Q: What does BEEF-vdW give for tetragonal ordered LaCd0.5Zn0.5PO [P-4m2, no. 115]?
A: The formation enthalpy is -1.86 eV atom⁻¹.

Q: What does GGA-PBEsol give for hexagonal InPt2 [P63/mmc, no. 194]?
A: The formation enthalpy is -0.34 eV atom⁻¹.

Q: What does MACE-MPA-0 (machine-learned potential) give for tetragonal InPt6Cr [P4/mmm, no. 123]?
A: The formation enthalpy is -0.31 eV atom⁻¹.

Q: What does r²SCAN give for trigonal CdBe4Te5 [P3m1, no. 156]?
A: The formation enthalpy is -0.42 eV atom⁻¹.

Q: What does mBEEF give for tetragonal ZnSr3S4 [P4/mmm, no. 123]?
A: The formation enthalpy is -1.80 eV atom⁻¹.

Task: estimate the SCAN+rVV10 result for tetragonal VZr2Si2 [P4/mbm, no. 127] (remark: doubtful: it includes the strain energy of another functional's geometry).
Answer: formation enthalpy -0.80 eV atom⁻¹

Task: estimate the HSE result for Pd2InSn [P4/mmm].
Answer: formation enthalpy -0.42 eV atom⁻¹

Q: What does r2SCAN+D3(BJ) give for monoclinic AuAgB2O4 [C2, no. 5]?
A: The formation enthalpy is -1.54 eV atom⁻¹.

Task: estimate the optPBE-vdW result for K2CaZrSe4 [P2/m].
Answer: formation enthalpy -1.60 eV atom⁻¹

Task: estimate the WC result for monoclinic Ga4N2PAs [Cm, no. 8] (remark: doubtful: it includes the strain energy of another functional's geometry).
Answer: formation enthalpy -0.23 eV atom⁻¹

Q: What does HSE give for Sc2Ag [I4/mmm] (remark: doubtful: it includes the strain energy of another functional's geometry)?
A: The formation enthalpy is -0.15 eV atom⁻¹.

Task: estimate the MACE-MPA-0 (machine-learned potential) result for monoclinic Co16NiFe [C2/m, no. 12].
Answer: formation enthalpy 0.01 eV atom⁻¹

Q: What does PET-OMat-S (machine-learned potential) give for orthorhombic Ru4OsCrTi6 [Immm, no. 71]?
A: The formation enthalpy is -0.62 eV atom⁻¹.

Q: What does HSE give for tetragonal HgNi2Sc3 [P4/mmm, no. 123]?
A: The formation enthalpy is -0.51 eV atom⁻¹.

Task: estimate the r²SCAN result for hexagonal NiBaO3 [P63mc, no. 186] (remark: doubtful: it includes the strain energy of another functional's geometry).
Answer: formation enthalpy -1.92 eV atom⁻¹

Q: What does MACE-MPA-0+D3(BJ) (machine-learned potential) give for tetragonal NbTlBa2O6 [I4/m, no. 87]?
A: The formation enthalpy is -2.53 eV atom⁻¹.

Q: What does SevenNet-0 (machine-learned potential) give for monoclinic Pt3MoTe8 [C2/m, no. 12] (remark: doubtful: it includes the strain energy of another functional's geometry)?
A: The formation enthalpy is -0.33 eV atom⁻¹.

Q: What does MACE-MPA-0 (machine-learned potential) give for tetragonal Co5Sc4Mg [P4/mmm, no. 123]?
A: The formation enthalpy is -0.25 eV atom⁻¹.

Task: estimate the MACE-MPA-0 (machine-learned potential) result for tetragonal Au3ZrSr2Sb4 [P-4m2, no. 115].
Answer: formation enthalpy -0.57 eV atom⁻¹

Task: estimate the r2SCAN+SOC result for hexagonal Zn2Lu [P6/mmm, no. 191].
Answer: formation enthalpy -0.41 eV atom⁻¹

Q: What does r²SCAN give for orthorhombic Ga2InNAs2 [Imm2, no. 44]?
A: The formation enthalpy is -0.21 eV atom⁻¹.

Q: What does HSE give for trigonal ordered Rb0.5K2.5P [P3m1, no. 156]?
A: The formation enthalpy is -0.22 eV atom⁻¹.

Task: estimate the r²SCAN result for orthorhombic GaIn4B2Sb7 [Imm2, no. 44].
Answer: formation enthalpy 0.08 eV atom⁻¹

Task: estimate the BEEF-vdW result for Li2HgSiS2Se2 [Fmm2].
Answer: formation enthalpy -0.81 eV atom⁻¹